Computed values

hexagonal SiC [P63mc, hexagonal], Mg_Si at the Si core of the basal-plane 90° Shockley partial dislocation, 4H polytype, Burgers vector 1/3⟨1-100⟩, line along ⟨11-20⟩, glide plane (0001), core structure: glide set, with the single-period reconstruction, one defect per 12.3 Å of line
functional: HSE06 on r2SCAN geometries
remark: the same calculation in r2SCAN missed its lab check in Si; the clean core has a lower form, which was corrected for
binding energy to the dislocation (positive if they attract, Fermi level 0.76 eV above the valence band): 3.19 eV
binding energy to the dislocation (positive if they attract, Fermi level 2.61 eV above the valence band): 1.03 eV